Relaxed structures from a DFT study of these cases:
- C on O's site with added H near the interface of amorphous Al2O3 on amorphous InGaZn4O7
- C on O's site near the interface of amorphous Al2O3 on amorphous InGaZn4O7

They can include metastable forms and reference structures, such as a clean host or a free molecule. Learned potentials proposed many of the starting structures, and made any amorphous part.

A periodic cell (Al52CGa11HIn11O154Zn44, charge +2, net moment 1 μB), relaxed in r2SCAN:
274
Lattice="11 0 0 0 11 0 0 0 25.5228" pbc="T T T"
Al 3.675 1.373 0.015
Zn 3.594 4.396 0.038
Zn 0.609 1.363 0.222
O 5.557 3.92 0.156
O 8.608 7.739 0.168
Al 10.733 4.575 0.353
Zn 10.553 7.89 0.449
Zn 5.135 8.652 0.414
Ga 6.689 0.496 0.531
Zn 2.261 7.017 0.459
O 7.053 9.726 0.592
In 7.607 5.801 0.678
O 3.253 8.873 0.812
Zn 8.65 2.318 1.427
O 3.017 5.584 1.433
O 6.048 7.187 1.422
O 3.964 1.896 1.677
O 10.445 1.549 1.81
O 6.904 1.371 2.131
O 7.765 3.982 2.058
O 10.872 4.459 2.138
O 0.915 7.59 2.072
In 7.774 8.432 2.136
In 5.713 3.183 2.27
Zn 4.498 6.497 2.369
Zn 1.377 5.666 2.584
O 8.738 6.583 2.553
Zn 2.389 8.898 2.664
Zn 10.718 10.886 2.781
Ga 3.07 0.95 3.024
O 9.56 9.338 2.972
O 1.683 10.685 3
Zn 0.336 2.766 3.169
O 4.898 4.855 3.318
Zn 10.507 7.647 3.491
In 8.935 4.806 3.647
O 3.82 7.875 3.613
O 6.975 9.555 3.672
Zn 6.355 0.571 3.823
O 2.165 2.417 3.786
O 4.431 10.947 3.752
O 5.433 2.452 4.411
Zn 5.249 8.97 4.425
O 1.94 5.45 4.454
In 3.425 3.84 4.634
Ga 8.679 9.991 4.626
O 10.179 3.347 4.701
O 10.3 0.155 4.782
Zn 5.741 5.772 4.82
O 0.977 8.385 4.78
O 9.94 6.332 5.051
Zn 2.634 7.261 5.062
Zn 1.081 10.351 5.147
O 7.554 5.009 5.282
O 7.677 0.411 5.364
Zn 4.376 0.637 5.605
O 6.361 7.396 5.572
In 0.345 4.835 5.752
Zn 9.422 1.595 5.853
Ga 8.133 6.865 5.94
O 8.922 8.651 5.886
O 2.509 0.328 6.09
O 4.649 4.661 6.066
In 6.442 3.255 6.151
O 4.987 9.772 6.2
In 10.812 8 6.523
O 1.798 3.602 6.669
O 3.287 7.694 6.823
Zn 1.499 1.674 6.907
Zn 6.641 10.72 6.884
O 5.457 1.434 7.074
O 8.192 2.468 7.125
Zn 5.377 8.114 7.215
Zn 2.966 9.644 7.218
O 0.88 9.537 7.364
O 0.508 6.209 7.463
O 10.71 1.495 7.555
O 8.592 6.798 7.796
Zn 4.612 5.085 7.931
O 6.159 3.963 8.241
Zn 2.285 6.87 8.2
O 6.742 9.501 8.396
Zn 4.176 1.202 8.512
Zn 9.671 2.844 8.484
Ga 1.875 3.844 8.516
O 5.534 6.712 8.543
Zn 0.013 10.807 8.491
Zn 6.913 2.205 8.653
Zn 7.208 5.568 8.748
O 2.549 2.163 8.925
Zn 10.147 5.733 8.878
O 3.834 10.308 8.864
O 3.026 5.169 9.06
O 8.727 4.43 9.273
In 8.28 8.376 9.277
O 0.331 4.023 9.478
O 9.51 10.078 9.618
O 5.668 1.292 9.9
O 2.124 7.786 9.856
Zn 5.641 10.165 9.959
O 8.514 1.959 10.105
O 1.104 10.969 10.16
O 10.123 7.071 10.353
Zn 5.433 7.26 10.367
O 7.391 6.963 10.599
In 2.792 9.632 10.56
Ga 8.452 0.231 10.694
In 2.016 1.721 10.936
Ga 8.3 3.67 10.914
Zn 3.345 5.161 10.991
Ga 0.818 7.279 10.99
O 4.67 8.842 11.177
O 7.203 10.035 11.213
Ga 5.378 2.371 11.337
Zn 10.81 10.078 11.268
O 6.539 3.812 11.397
Zn 0.219 4.335 11.447
O 3.673 3.229 11.504
O 3.255 0.289 11.801
O 9.388 4.764 11.938
O 1.558 5.782 11.937
O 4.71 6.152 11.925
Zn 8.801 6.738 11.942
O 0.458 2.508 12.133
O 0.763 8.705 12.123
O 9.494 0.1 12.254
Zn 6.228 5.292 12.611
O 5.6 1.364 12.908
Zn 4.739 7.957 12.929
Zn 7.608 9.498 13.001
Ga 9.978 1.674 13.074
O 8.31 2.504 13.246
Al 3.993 0.628 13.343
Zn 3.958 3.549 13.465
O 8.871 8.058 13.547
Al 2.005 6.239 13.665
O 7.603 5.75 13.835
O 3.03 7.673 13.795
Zn 10.789 8.475 13.822
Zn 8.955 4.393 13.859
O 3.046 1.885 14.067
Zn 1.304 2.645 14.12
O 6.258 8.352 14.161
Ga 7.002 1.612 14.252
O 2.583 4.694 14.294
O 4.198 10.139 14.294
O 10.941 1.224 14.506
O 10.643 3.896 14.459
O 0.555 6.794 14.501
O 7.142 10.742 14.617
O 1.124 9.682 14.736
H 6.351 4.153 14.802
Al 2.785 9.092 14.835
C 5.353 3.704 14.897
Al 7.628 7.242 14.886
O 5.541 2.361 15.344
Al 5.694 9.755 15.301
Al 0.229 10.933 15.592
O 8.026 1.687 15.957
O 4.739 4.355 16.036
O 9.629 10.132 16.003
Al 2.86 4.48 16.102
O 1.587 3.239 16.243
Al 10.893 3.861 16.151
O 6.463 6.597 16.172
Al 0.715 6.728 16.233
Al 8.052 10.938 16.223
O 2.414 6.197 16.379
O 8.973 7.342 16.36
O 3.277 8.865 16.476
O 5.375 0.072 16.642
O 6.74 9.09 16.689
O 7.818 4.408 16.916
O 10.675 5.468 16.858
O 0.919 0.521 17.025
Al 5.023 1.749 16.984
Al 6.162 5.067 16.971
O 0.529 8.245 17.147
Al 9.808 8.751 17.099
O 10.054 2.922 17.29
Al 8.228 2.664 17.44
Al 1.682 1.962 17.52
Al 8.983 5.711 17.543
Al 6.505 7.587 17.715
O 3.432 1.614 17.799
Al 2.154 8.899 17.796
Al 3.413 6.239 17.858
O 7.726 0.019 17.974
O 6.174 2.709 18.003
O 3.161 4.517 18.004
Al 6.101 10.28 18.096
O 5.196 6.153 18.244
O 7.736 6.598 18.574
O 2.662 7.463 18.744
O 9.561 9.452 18.709
O 5.69 8.729 18.928
O 2.362 10.225 18.9
O 1.222 2.87 18.977
O 8.837 2.007 19.084
Al 10.313 3.145 19.129
O 9.382 4.729 19.097
Al 9.005 0.215 19.299
Al 3.461 0.583 19.324
O 5.236 0.277 19.393
Al 5.867 3.036 19.714
Al 2.592 4.064 19.66
O 1.235 5.384 20.005
O 4.053 2.93 20.13
O 6.599 4.631 20.05
Al 5.361 5.863 20.11
Al 10.088 8.603 20.131
Al 8.29 5.651 20.152
O 0.811 8.515 20.179
O 10.738 0.33 20.279
Al 2.01 7.103 20.383
O 9.377 7.088 20.449
Al 1.285 10.258 20.452
O 3.719 5.512 20.561
Al 5.008 8.636 20.591
O 7.863 10.792 20.62
O 2.534 0.535 20.853
O 10.593 3.116 20.948
Al 6.242 0.347 21.007
O 5.929 7.179 21.121
O 3.323 8.367 21.053
O 6.101 2.095 21.179
Al 0.597 4.501 21.399
Al 10.812 1.512 21.692
O 9.638 9.237 21.714
O 5.373 9.953 21.663
Al 4.455 2.583 21.89
O 2.224 3.84 21.905
O 8.461 5.584 22.006
O 1.896 6.634 22.135
Al 9.105 7.331 22.204
Al 8.511 10.507 22.292
O 1.026 10.14 22.396
Al 3.353 5.33 22.472
Al 2.424 0.364 22.644
O 9.308 1.173 22.555
O 4.102 1.115 22.786
O 4.795 4.09 22.78
Al 3.049 8.07 22.812
O 1.15 1.692 22.92
O 6.896 0.334 22.976
O 10.839 4.854 22.967
O 7.694 7.987 22.982
O 4.297 6.814 23.109
Al 6.053 7.238 23.09
O 10.52 7.51 23.281
O 7.603 3.409 23.386
Al 9.003 4.612 23.35
Al 10.698 9.334 23.41
Al 5.123 10.529 23.422
O 3.33 9.838 23.514
Al 7.949 1.696 23.563
Al 1.704 3.297 23.739
Al 0.893 6.359 23.688
O 9.032 9.969 23.949
Al 6.095 4.242 24.007
O 2.342 5.074 24.034
O 5.809 8.855 24.111
O 6.625 5.896 24.179
O 2.019 7.845 24.257
Al 7.765 8.892 24.58
O 3.12 2.75 24.674
Al 2.181 9.58 25.037
O 5.098 0.396 25.102
O 0.483 3.183 25.102
O 9.126 4.73 25.129
O 0.368 9.521 25.114
O 8.031 1.495 25.281
O 2.221 0.358 25.421
O 0.403 6.136 25.433

A periodic cell (Al52CGa11HIn11O154Zn44, net moment 1 μB), relaxed in r2SCAN:
274
Lattice="11 0 0 0 11 0 0 0 25.5228" pbc="T T T"
O 2.176 0.328 0.006
Al 3.619 1.358 0.06
Zn 3.563 4.397 0.056
Zn 0.547 1.327 0.212
O 5.514 3.891 0.184
O 8.558 7.755 0.185
Al 10.679 4.578 0.361
Zn 2.245 6.972 0.392
Zn 10.514 7.906 0.446
Zn 5.085 8.64 0.395
Ga 6.644 0.504 0.521
O 7.001 9.734 0.595
In 7.558 5.814 0.678
O 3.206 8.846 0.805
Zn 8.618 2.307 1.438
O 6.008 7.197 1.442
O 2.989 5.599 1.451
O 3.952 1.875 1.717
O 10.419 1.55 1.845
O 6.874 1.367 2.131
O 7.754 3.982 2.079
O 0.87 7.598 2.092
In 7.746 8.448 2.132
O 10.847 4.467 2.151
In 5.693 3.189 2.287
Zn 4.462 6.51 2.393
Zn 1.349 5.695 2.589
O 8.698 6.596 2.577
Zn 2.355 8.892 2.644
Zn 10.72 10.887 2.81
O 9.538 9.355 2.966
O 1.67 10.674 3.042
Ga 3.046 0.944 3.059
Zn 0.335 2.77 3.171
O 4.868 4.869 3.337
Zn 10.478 7.668 3.528
In 8.944 4.812 3.65
O 3.791 7.898 3.627
O 6.949 9.571 3.666
Zn 6.321 0.602 3.847
O 2.159 2.427 3.808
O 4.41 10.968 3.806
O 5.469 2.491 4.401
Zn 5.246 8.962 4.439
O 1.946 5.452 4.45
Ga 8.65 10.001 4.617
O 10.2 3.356 4.712
In 3.423 3.835 4.684
O 10.284 0.15 4.8
Zn 5.736 5.753 4.842
O 0.925 8.358 4.835
O 9.953 6.293 5.054
Zn 2.605 7.283 5.078
Zn 1.023 10.307 5.237
O 7.561 5.008 5.28
O 7.666 0.424 5.36
O 6.362 7.385 5.57
Zn 4.327 0.569 5.674
In 0.38 4.811 5.758
O 8.925 8.631 5.823
Zn 9.441 1.57 5.903
Ga 8.131 6.849 5.93
O 2.473 0.259 6.142
O 4.655 4.657 6.102
In 6.462 3.236 6.178
O 5.032 9.764 6.205
O 1.855 3.578 6.649
In 10.765 7.939 6.6
O 3.285 7.704 6.825
Zn 6.639 10.786 6.908
Zn 1.547 1.644 7.006
O 5.422 1.457 7.051
O 8.216 2.467 7.127
Zn 5.377 8.146 7.232
Zn 2.903 9.608 7.342
O 0.591 6.159 7.43
O 0.822 9.508 7.397
O 10.73 1.476 7.565
O 8.738 6.863 7.753
Zn 4.702 5.11 7.984
O 6.266 4.024 8.21
Zn 2.368 6.78 8.215
O 6.737 9.583 8.412
Zn 9.729 2.852 8.514
Ga 2.008 3.819 8.515
O 5.629 6.749 8.524
Zn 4.256 1.178 8.58
Zn 0.07 10.822 8.588
Zn 7.004 2.325 8.777
O 2.572 2.092 8.863
Zn 7.322 5.587 8.864
Zn 10.268 5.7 8.936
O 3.871 10.288 8.904
O 3.138 5.112 9.12
In 8.307 8.474 9.164
O 8.826 4.438 9.334
O 0.427 3.99 9.406
O 9.538 10.086 9.626
O 5.711 1.373 9.939
O 2.409 7.688 9.855
O 8.59 1.993 10.028
Zn 5.696 10.235 10.074
O 10.485 7.115 10.244
O 1.164 10.941 10.211
Zn 5.485 7.308 10.349
O 7.528 7.016 10.46
In 2.847 9.59 10.648
Ga 8.588 0.32 10.765
In 2.133 1.673 10.953
Ga 8.461 3.616 11.085
Ga 1.127 7.223 11.058
Zn 3.49 5.079 11.221
O 6.633 3.883 11.282
O 4.772 8.849 11.252
Zn 10.799 9.912 11.338
O 7.233 10.262 11.285
Ga 5.408 2.458 11.396
Zn 0.415 4.379 11.366
O 3.697 3.158 11.453
Zn 9.06 6.947 11.704
O 3.458 0.278 11.775
O 9.605 4.918 11.828
O 4.959 6.15 11.89
O 1.722 5.73 12.049
O 1.219 8.785 12.022
O 9.799 0.348 12.133
O 0.708 2.632 12.135
Zn 6.648 5.445 12.516
O 9.421 8.634 12.628
O 8.481 2.568 12.821
Zn 4.746 7.834 12.981
Zn 7.765 9.58 13.016
O 5.593 1.545 13.09
Ga 10.188 1.896 13.071
Al 4.086 0.469 13.378
H 5.321 4.546 13.642
O 8.042 6.243 13.608
Zn 0.036 8.595 13.67
Zn 9.701 5.272 13.775
O 3.022 7.501 13.879
Al 1.999 6.046 14.027
Ga 7.109 2.494 14.072
O 6.359 8.309 14.111
O 3.085 1.553 14.25
Zn 1.518 2.713 14.153
Zn 4.247 3.07 14.154
O 2.74 4.406 14.238
O 0.217 6.679 14.195
C 6.146 4.183 14.302
O 4.239 9.945 14.327
O 0.168 1.238 14.414
O 10.568 3.749 14.404
O 7.235 10.621 14.604
O 1.253 9.615 14.829
Al 2.868 8.889 14.948
Al 7.605 7.322 14.976
Al 5.804 9.762 15.254
Al 0.383 10.994 15.55
O 7.809 1.918 15.742
O 9.105 7.831 15.818
Al 8.145 0.214 15.963
O 1.778 5.994 15.962
Al 0.15 6.741 16.028
O 9.724 10.433 15.965
O 4.521 3.228 16.139
Al 10.761 3.804 16.129
Al 5.931 4.908 16.117
O 4.339 5.731 16.074
Al 2.948 4.468 16.156
O 1.491 3.263 16.275
O 6.876 6.454 16.304
O 5.32 0.175 16.546
O 10.091 5.441 16.604
O 3.187 8.411 16.605
O 6.372 8.93 16.723
O 7.386 4.197 17.048
Al 9.743 8.982 16.976
O 0.919 0.533 17.057
Al 4.824 1.785 17.113
O 0.34 8.204 17.077
O 9.847 2.887 17.256
Al 1.609 2.003 17.539
Al 7.954 2.55 17.513
Al 3.532 6.51 17.469
Al 8.555 5.403 17.582
O 7.74 0.05 17.718
Al 6.445 7.507 17.849
Al 1.924 8.664 17.839
O 3.277 1.546 17.957
O 3.059 4.744 17.953
Al 6.083 10.277 17.979
O 6.147 2.35 18.197
O 5.046 6.584 18.481
O 7.798 6.634 18.628
O 2.423 7.217 18.655
O 9.467 9.436 18.678
O 1.087 2.941 18.942
O 2.217 10.046 18.855
O 8.769 1.924 19.106
Al 10.188 3.087 19.116
O 9.189 4.601 19.125
O 5.997 8.858 19.106
Al 8.933 0.16 19.242
O 5.085 0.154 19.33
Al 3.323 0.356 19.266
Al 2.499 4.185 19.503
Al 5.742 3.104 19.723
O 3.941 3.112 20.118
O 6.459 4.694 20.079
O 1.134 5.304 20.088
Al 5.199 5.934 20.118
Al 9.997 8.51 20.078
Al 8.195 5.634 20.188
O 0.725 8.423 20.166
O 10.671 0.265 20.271
Al 2.016 6.973 20.358
Al 1.177 10.155 20.436
O 9.372 6.987 20.508
Al 5.041 8.652 20.589
O 7.755 10.819 20.567
O 3.572 5.587 20.662
O 2.444 0.431 20.808
Al 6.102 0.351 20.863
O 10.522 3.04 20.961
O 3.311 8.346 21.002
O 5.91 2.074 21.154
O 5.859 7.17 21.216
Al 0.558 4.375 21.44
Al 10.74 1.439 21.682
O 9.513 9.195 21.661
O 5.296 9.999 21.675
Al 4.266 2.634 21.857
O 2.175 3.772 22.06
O 8.357 5.56 22.056
O 1.827 6.652 22.164
Al 9.032 7.308 22.22
Al 8.401 10.494 22.241
O 0.946 10.079 22.378
O 9.233 1.135 22.54
Al 3.279 5.34 22.527
Al 2.348 0.326 22.6
O 3.962 1.154 22.786
O 4.711 4.086 22.829
Al 2.973 8.076 22.774
O 6.837 0.327 23.019
O 1.064 1.621 22.953
O 10.777 4.825 22.983
O 7.631 7.945 23.03
Al 5.972 7.225 23.107
O 4.207 6.831 23.185
O 10.435 7.508 23.31
O 7.547 3.382 23.414
Al 8.949 4.585 23.36
Al 10.615 9.324 23.397
Al 5.069 10.576 23.402
O 3.254 9.854 23.509
Al 7.899 1.664 23.57
Al 0.816 6.363 23.682
Al 1.641 3.266 23.788
O 8.963 9.958 23.915
Al 6.035 4.22 24.016
O 2.274 5.095 24.108
O 5.749 8.875 24.111
O 6.53 5.883 24.23
O 1.937 7.872 24.253
Al 7.699 8.898 24.573
O 3.022 2.742 24.77
Al 2.121 9.577 25.036
O 5.047 0.421 25.101
O 0.391 3.158 25.122
O 9.068 4.731 25.145
O 0.296 9.553 25.112
O 8.02 1.48 25.295
O 0.338 6.145 25.447

A periodic cell (Al52CGa11HIn11O154Zn44, charge +3), relaxed in r2SCAN:
274
Lattice="11 0 0 0 11 0 0 0 25.5228" pbc="T T T"
Al 3.66 1.38 0.027
Zn 3.597 4.426 0.041
Zn 0.585 1.366 0.151
O 5.554 3.944 0.17
O 8.581 7.754 0.194
Al 10.707 4.6 0.358
Zn 2.278 6.989 0.382
Zn 10.535 7.911 0.419
Zn 5.118 8.675 0.382
Ga 6.678 0.509 0.527
O 7.029 9.739 0.595
In 7.572 5.828 0.652
O 3.236 8.864 0.797
Zn 8.636 2.34 1.401
O 2.989 5.606 1.446
O 6.024 7.212 1.434
O 3.959 1.89 1.699
O 10.434 1.571 1.791
O 7.763 4.008 2.042
O 6.896 1.374 2.137
O 0.884 7.61 2.102
In 7.739 8.454 2.129
In 5.723 3.198 2.23
O 10.835 4.479 2.158
Zn 4.462 6.54 2.351
Zn 1.345 5.702 2.559
O 8.715 6.623 2.616
Zn 2.366 8.901 2.598
Zn 10.636 10.894 2.701
Ga 3.04 0.958 3.011
O 9.519 9.355 2.982
O 1.639 10.691 2.982
Zn 0.31 2.766 3.151
O 4.86 4.872 3.26
Zn 10.447 7.647 3.463
In 8.928 4.803 3.622
O 3.778 7.905 3.621
O 6.937 9.596 3.659
Zn 6.277 0.631 3.844
O 2.129 2.399 3.817
O 4.356 10.972 3.838
O 5.456 2.518 4.34
O 1.91 5.438 4.444
Zn 5.252 8.961 4.4
In 3.428 3.837 4.555
Ga 8.622 10.011 4.62
O 10.149 3.341 4.701
Zn 5.734 5.724 4.747
O 10.244 0.175 4.76
O 0.903 8.403 4.829
Zn 2.56 7.272 5.018
Zn 1.032 10.368 4.953
O 9.917 6.329 5.072
O 7.538 4.988 5.26
O 7.633 0.442 5.364
O 6.31 7.354 5.506
Zn 4.203 0.437 5.713
In 0.327 4.806 5.728
Zn 9.353 1.589 5.856
Ga 8.082 6.837 5.875
O 8.839 8.659 5.895
O 4.594 4.671 6.026
In 6.377 3.231 6.127
O 2.317 0.162 6.181
O 5.066 9.707 6.22
In 10.727 7.946 6.515
O 1.684 3.537 6.694
O 3.156 7.684 6.818
Zn 6.601 10.786 6.898
O 5.296 1.445 7.003
Zn 1.401 1.616 6.961
O 8.113 2.453 7.144
Zn 5.166 8 7.08
Zn 2.671 9.556 7.362
O 0.455 6.131 7.45
O 10.594 1.413 7.588
O 8.563 6.774 7.735
O 0.718 9.234 7.742
Zn 4.586 5.114 7.891
O 6.125 3.993 8.188
Zn 2.172 6.831 8.213
Zn 4.08 1.173 8.493
Zn 9.594 2.79 8.525
Ga 1.836 3.81 8.528
O 5.55 6.764 8.491
Zn 10.873 10.746 8.532
O 6.858 9.915 8.598
Zn 6.85 2.239 8.672
Zn 7.2 5.549 8.724
O 3.728 10.274 8.849
O 2.412 2.079 8.877
Zn 10.153 5.669 8.903
O 3.008 5.132 9.007
In 8.206 8.41 9.028
O 8.703 4.418 9.306
O 0.32 3.988 9.537
O 9.378 10.01 9.734
O 5.534 1.403 9.855
O 2.267 7.601 9.959
Zn 5.533 10.254 10.012
O 8.472 1.957 10.128
O 0.985 10.897 10.167
O 10.211 7.022 10.317
Zn 5.448 7.316 10.334
O 7.425 7.146 10.505
In 2.707 9.56 10.56
Ga 8.313 0.222 10.697
In 1.857 1.667 10.895
Zn 3.334 5.303 10.95
Ga 8.267 3.659 10.976
Ga 0.862 7.203 11.035
O 4.654 8.883 11.161
Ga 5.244 2.536 11.256
O 3.506 3.256 11.327
O 6.483 3.895 11.275
Zn 10.712 9.975 11.288
Zn 0.176 4.326 11.515
O 6.861 10.557 11.562
O 3.146 0.246 11.714
Zn 8.844 6.854 11.799
O 4.777 6.212 11.851
O 9.32 4.855 11.958
O 1.56 5.725 12.016
O 0.323 2.465 12.112
O 0.781 8.67 12.105
H 6.058 0.552 12.282
O 9.39 10.996 12.264
O 5.456 1.291 12.742
Zn 6.181 5.241 12.706
Zn 4.779 7.994 12.926
Ga 9.871 1.594 13.045
Zn 7.707 9.661 13.098
O 8.284 2.555 13.204
Al 3.838 0.544 13.269
Zn 3.477 3.431 13.279
O 8.863 8.037 13.469
O 5.23 3.953 13.798
Al 2.042 6.226 13.754
O 3.065 7.668 13.788
Zn 10.803 8.433 13.839
Zn 9.045 4.407 13.861
O 2.842 1.758 13.953
O 6.315 8.475 14.12
O 7.546 5.638 14.153
Zn 1.14 2.562 14.278
O 4.171 10.142 14.281
O 2.603 4.683 14.36
O 10.791 1.171 14.508
Ga 6.971 1.951 14.516
O 10.692 3.943 14.553
O 0.589 6.806 14.557
O 1.125 9.696 14.671
O 7.135 10.928 14.654
Al 2.774 9.074 14.848
Al 7.626 7.397 14.927
C 5.69 3.487 15.03
Al 5.693 9.902 15.3
Al 0.213 10.896 15.58
Al 6.786 4.975 15.738
O 4.502 3.18 15.893
O 8.129 1.817 16.03
O 9.601 10.135 15.97
Al 2.953 4.316 16.139
O 6.392 6.614 16.138
Al 8.116 0.082 16.211
O 1.562 3.211 16.294
Al 10.893 3.937 16.266
O 2.49 6.12 16.337
Al 0.805 6.738 16.296
O 8.92 7.42 16.313
O 3.201 8.873 16.498
O 5.38 0.289 16.594
O 8.113 4.45 16.737
O 6.517 9.086 16.681
O 0.904 0.487 17.007
O 10.711 5.552 16.962
Al 4.904 1.904 17.148
O 0.491 8.29 17.108
Al 9.769 8.78 17.105
O 10.139 2.909 17.389
Al 8.256 2.753 17.545
Al 1.592 1.939 17.589
Al 8.994 5.772 17.601
Al 3.443 6.276 17.837
Al 6.383 7.528 17.755
Al 2.086 8.906 17.823
O 3.33 1.601 17.919
O 7.746 10.997 17.933
O 3.283 4.513 17.982
Al 6.082 10.333 18.046
O 6.28 2.678 18.055
O 5.066 6.48 18.431
O 7.757 6.66 18.569
O 2.473 7.394 18.687
O 9.576 9.47 18.723
O 2.317 10.201 18.945
O 1.227 2.897 19.038
O 5.782 8.851 19.002
O 8.85 2.004 19.137
O 9.302 4.701 19.123
Al 10.318 3.158 19.206
Al 8.996 0.214 19.308
O 5.207 0.334 19.36
Al 3.424 0.541 19.364
Al 2.619 4.085 19.633
Al 5.889 3.12 19.724
O 1.227 5.347 20.024
O 6.56 4.718 20.103
Al 5.301 5.94 20.12
Al 10.065 8.602 20.149
O 4.068 3 20.151
Al 8.225 5.681 20.162
O 0.784 8.508 20.238
O 10.733 0.335 20.312
Al 1.992 7.078 20.379
O 9.369 7.082 20.472
Al 1.256 10.247 20.498
O 3.671 5.533 20.61
Al 5.023 8.676 20.592
O 7.844 10.812 20.624
Al 6.217 0.382 20.946
O 2.511 0.534 20.889
O 10.585 3.12 21.013
O 3.322 8.358 21.026
O 6.096 2.125 21.182
O 5.906 7.218 21.18
Al 0.615 4.491 21.436
Al 10.801 1.505 21.73
O 9.607 9.247 21.73
O 5.327 10.023 21.653
Al 4.451 2.615 21.893
O 2.215 3.837 22
O 8.433 5.602 22.033
O 1.865 6.642 22.147
Al 9.082 7.336 22.22
Al 8.476 10.522 22.299
O 1.003 10.153 22.435
Al 3.336 5.348 22.499
O 9.289 1.177 22.576
Al 2.412 0.385 22.667
O 4.076 1.165 22.821
O 4.775 4.108 22.817
Al 3.025 8.09 22.79
O 6.878 0.349 23.001
O 1.125 1.688 22.988
O 10.831 4.879 22.991
O 7.679 7.993 23.011
O 4.262 6.841 23.148
Al 6.024 7.261 23.087
Al 9 4.621 23.348
O 10.483 7.531 23.32
O 7.593 3.428 23.405
Al 10.664 9.355 23.42
Al 5.114 10.574 23.409
O 3.315 9.863 23.515
Al 7.926 1.711 23.561
Al 0.859 6.381 23.686
Al 1.696 3.32 23.771
Al 6.088 4.263 24.007
O 9.009 9.987 23.967
O 2.331 5.119 24.087
O 5.792 8.889 24.101
O 6.583 5.924 24.206
O 1.978 7.885 24.241
Al 7.742 8.908 24.58
O 3.084 2.773 24.738
Al 2.159 9.595 25.024
O 5.082 0.411 25.118
O 0.455 3.208 25.122
O 9.104 4.758 25.136
O 0.34 9.556 25.14
O 8.018 1.512 25.284
O 2.213 0.357 25.466
O 0.387 6.162 25.456
